First-principles data

Ti4NbMo3C4 (space group R3m), Mo_{Ti}× center (site 1 of 2), 24-atom supercell
functional: r2SCAN meta-GGA
mean outward shift of the defect site's first shell of neighbours: 0.001 Å
largest shift of a host atom: 0.031 Å